| crystal | symmetry | system | experiment | method | result |
|---|---|---|---|---|---|
| hcp Ta | P63/mmc | - | - | PET-OMat-S (machine-learned potential) | lowest optical phonon frequency at Γ (imaginary shown as negative) -68.71 cm⁻¹ |
| α-CsCl | Pm3̄m | biaxially strained by +1.5% in the (110) plane, cell otherwise fixed | unstrained CsCl (CsCl type, Pm-3m): electronic permittivity = 2.6 (infrared reflectivity oscillator fit) | DFT-PBE | lowest optical phonon frequency at Γ (imaginary shown as negative) 63.90 cm⁻¹; average electronic part of the relative permittivity 2.690 |
| Hg₃Sb | Pmmm | - | - | PET-OMat-S (machine-learned potential) | lowest optical phonon frequency at Γ (imaginary shown as negative) 16.18 cm⁻¹ |
| Ta3VSe10 | Amm2 | - | - | PET-MAD-S 1.6 (machine-learned potential) | lowest optical phonon frequency at Γ (imaginary shown as negative) -39.40 cm⁻¹ |
| wurtzite AlN | - | +2.4% equibiaxial strain in (0001) | unstrained AlN (P63mc): electronic permittivity = 4.6 | DFT-PBEsol | lowest optical phonon frequency at Γ (imaginary shown as negative) 244.1 cm⁻¹; average electronic part of the relative permittivity 4.644 |
| rutile-type IrO₂ | - | +1% [001] uniaxial strain | - | PET-OMAD-S (machine-learned potential) | lowest optical phonon frequency at Γ (imaginary shown as negative) 168.1 cm⁻¹ |
| anti-Ruddlesden–Popper Ca4As2O | I4/mmm | +1% uniaxial strain along [001] | - | DFT-PBEsol | lowest optical phonon frequency at Γ (imaginary shown as negative) 80.04 cm⁻¹ |
| wurtzite AlP | P63mc | -2.4% biaxial strain in the (11-20) plane | - | WC | lowest optical phonon frequency at Γ (imaginary shown as negative) 89.27 cm⁻¹ |